formula & symmetry & theory & result \\
\hline
Ba3Pd4In4 & Immm & r2SCAN & free-carrier plasma frequency 3.33 eV; v_F,rms 5.30 ×10⁵ m/s; ρλ 24.6 ×10⁻¹⁶ Ω m²; lowest plasma frequency ω_p 2.79 eV; maximum Drude plasma frequency 3.92 eV; resistivity–mean free path product along the best axis 16.9 ×10⁻¹⁶ Ω m² \\
Ba2RhPtGa6 & R-3m & r2SCAN & free-carrier plasma frequency 2.33 eV; v_F,rms 3.44 ×10⁵ m/s; ρλ 33.8 ×10⁻¹⁶ Ω m²; lowest plasma frequency ω_p 2.20 eV; maximum Drude plasma frequency 2.40 eV; resistivity–mean free path product along the best axis 33.7 ×10⁻¹⁶ Ω m² \\
Sc3WRu4 & R-3m & r2SCAN & free-carrier plasma frequency 4.76 eV; v_F,rms 7.46 ×10⁵ m/s; ρλ 16.7 ×10⁻¹⁶ Ω m²; lowest plasma frequency ω_p 4.72 eV; maximum Drude plasma frequency 4.85 eV; resistivity–mean free path product along the best axis 16.6 ×10⁻¹⁶ Ω m² \\
Sr4BiP2 & I-42d & r2SCAN+rVV10 & free-carrier plasma frequency 1.69 eV; v_F,rms 1.91 ×10⁵ m/s; ρλ 38.3 ×10⁻¹⁶ Ω m²; lowest plasma frequency ω_p 1.62 eV; maximum Drude plasma frequency 1.73 eV; resistivity–mean free path product along the best axis 37.1 ×10⁻¹⁶ Ω m² \\
Ba6Se5 & C2/m & r2SCAN+rVV10 & free-carrier plasma frequency 1.78 eV; v_F,rms 3.49 ×10⁵ m/s; ρλ 56.6 ×10⁻¹⁶ Ω m²; lowest plasma frequency ω_p 1.58 eV; maximum Drude plasma frequency 2.04 eV; resistivity–mean free path product along the best axis 42.8 ×10⁻¹⁶ Ω m² \\
InSb2Te4 & Cmcm & r2SCAN+rVV10 & free-carrier plasma frequency 2.70 eV; v_F,rms 4.94 ×10⁵ m/s; ρλ 36.1 ×10⁻¹⁶ Ω m²; lowest plasma frequency ω_p 1.80 eV; maximum Drude plasma frequency 3.47 eV; resistivity–mean free path product along the best axis 24.6 ×10⁻¹⁶ Ω m² \\
pyrite-type MnTe2 & Pa-3 & r2SCAN+rVV10 & free-carrier plasma frequency 0.58 eV; v_F,rms 2.63 ×10⁵ m/s; ρλ 427 ×10⁻¹⁶ Ω m² \\
Mg & P6_3/mmc & r2SCAN & free-carrier plasma frequency 7.36 eV; v_F,rms 10.6 ×10⁵ m/s; ρλ 10.1 ×10⁻¹⁶ Ω m²; lowest plasma frequency ω_p 6.98 eV; maximum Drude plasma frequency 8.06 eV; resistivity–mean free path product along the best axis 9.02 ×10⁻¹⁶ Ω m² \\
Ba2Au4SnBi3 & P-4m2 & r2SCAN+rVV10 & free-carrier plasma frequency 3.40 eV; v_F,rms 6.05 ×10⁵ m/s; ρλ 27.9 ×10⁻¹⁶ Ω m²; lowest plasma frequency ω_p 2.21 eV; maximum Drude plasma frequency 3.85 eV; resistivity–mean free path product along the best axis 22.3 ×10⁻¹⁶ Ω m² \\
HgGeSe & P21/m & r2SCAN+rVV10 & free-carrier plasma frequency 3.23 eV; v_F,rms 10.6 ×10⁵ m/s; ρλ 53.0 ×10⁻¹⁶ Ω m²; lowest plasma frequency ω_p 2.48 eV; maximum Drude plasma frequency 3.55 eV; resistivity–mean free path product along the best axis 43.4 ×10⁻¹⁶ Ω m² \\
Sr4CaNb3O12 & Im-3m & r2SCAN & free-carrier plasma frequency 2.12 eV; v_F,rms 2.88 ×10⁵ m/s; ρλ 32.7 ×10⁻¹⁶ Ω m² \\
Mg2Pd5Al & Pbam & r2SCAN & free-carrier plasma frequency 4.48 eV; v_F,rms 7.63 ×10⁵ m/s; ρλ 19.4 ×10⁻¹⁶ Ω m²; lowest plasma frequency ω_p 4.26 eV; maximum Drude plasma frequency 4.61 eV; resistivity–mean free path product along the best axis 18.7 ×10⁻¹⁶ Ω m² \\
Cu2SbF8 & C2/m & r2SCAN+U & free-carrier plasma frequency 1.34 eV; v_F,rms 2.41 ×10⁵ m/s; ρλ 66.2 ×10⁻¹⁶ Ω m²; lowest plasma frequency ω_p 0.07 eV; maximum Drude plasma frequency 2.31 eV; resistivity–mean free path product along the best axis 22.2 ×10⁻¹⁶ Ω m² \\
Cr6Rh5Ir & Immm & r2SCAN & free-carrier plasma frequency 4.66 eV; v_F,rms 3.23 ×10⁵ m/s; ρλ 8.28 ×10⁻¹⁶ Ω m²; lowest plasma frequency ω_p 4.42 eV; maximum Drude plasma frequency 4.92 eV; resistivity–mean free path product along the best axis 7.56 ×10⁻¹⁶ Ω m² \\
Ca2Pd3P & R-3m & r2SCAN & free-carrier plasma frequency 4.68 eV; v_F,rms 5.90 ×10⁵ m/s; ρλ 14.5 ×10⁻¹⁶ Ω m²; lowest plasma frequency ω_p 3.99 eV; maximum Drude plasma frequency 5.83 eV; resistivity–mean free path product along the best axis 10.5 ×10⁻¹⁶ Ω m² \\
Nb5Ga2Sb & I4/mcm & r2SCAN & free-carrier plasma frequency 2.46 eV; v_F,rms 4.26 ×10⁵ m/s; ρλ 36.5 ×10⁻¹⁶ Ω m²; lowest plasma frequency ω_p 2.32 eV; maximum Drude plasma frequency 2.52 eV; resistivity–mean free path product along the best axis 35.0 ×10⁻¹⁶ Ω m² \\
Ba2MgPt3Ge4 & P-4m2 & r2SCAN & free-carrier plasma frequency 4.29 eV; v_F,rms 5.56 ×10⁵ m/s; ρλ 15.7 ×10⁻¹⁶ Ω m²; lowest plasma frequency ω_p 3.42 eV; maximum Drude plasma frequency 4.66 eV; resistivity–mean free path product along the best axis 13.3 ×10⁻¹⁶ Ω m² \\
BaMg5Pd2 & Immm & r2SCAN & free-carrier plasma frequency 4.83 eV; v_F,rms 6.29 ×10⁵ m/s; ρλ 14.6 ×10⁻¹⁶ Ω m²; lowest plasma frequency ω_p 4.49 eV; maximum Drude plasma frequency 5.31 eV; resistivity–mean free path product along the best axis 12.1 ×10⁻¹⁶ Ω m² \\
Mg4In2Ga5 & P2/m & r2SCAN & free-carrier plasma frequency 7.11 eV; v_F,rms 10.2 ×10⁵ m/s; ρλ 10.7 ×10⁻¹⁶ Ω m²; lowest plasma frequency ω_p 6.08 eV; maximum Drude plasma frequency 8.30 eV; resistivity–mean free path product along the best axis 8.51 ×10⁻¹⁶ Ω m² \\
Sr2RhN2 & I4/mmm & r2SCAN & free-carrier plasma frequency 1.85 eV; v_F,rms 1.87 ×10⁵ m/s; ρλ 34.5 ×10⁻¹⁶ Ω m²; lowest plasma frequency ω_p 1.72 eV; maximum Drude plasma frequency 2.07 eV; resistivity–mean free path product along the best axis 27.6 ×10⁻¹⁶ Ω m² \\
Ti2TaPt & P4_2/mmc & r2SCAN & free-carrier plasma frequency 3.13 eV; v_F,rms 2.97 ×10⁵ m/s; ρλ 16.1 ×10⁻¹⁶ Ω m²; lowest plasma frequency ω_p 2.77 eV; maximum Drude plasma frequency 3.30 eV; resistivity–mean free path product along the best axis 14.5 ×10⁻¹⁶ Ω m² \\
Ni5PdTe12 & C2/m & r2SCAN+rVV10 & free-carrier plasma frequency 3.12 eV; v_F,rms 4.47 ×10⁵ m/s; ρλ 24.6 ×10⁻¹⁶ Ω m²; lowest plasma frequency ω_p 2.91 eV; maximum Drude plasma frequency 3.28 eV; resistivity–mean free path product along the best axis 22.7 ×10⁻¹⁶ Ω m² \\
La6P5Te & C2/m & r2SCAN+rVV10 & free-carrier plasma frequency 2.78 eV; v_F,rms 6.38 ×10⁵ m/s; ρλ 41.1 ×10⁻¹⁶ Ω m²; lowest plasma frequency ω_p 2.68 eV; maximum Drude plasma frequency 2.90 eV; resistivity–mean free path product along the best axis 37.5 ×10⁻¹⁶ Ω m² \\
Rh2CrAl & Fm-3m & r2SCAN & free-carrier plasma frequency 2.22 eV; v_F,rms 1.64 ×10⁵ m/s; ρλ 18.2 ×10⁻¹⁶ Ω m² \\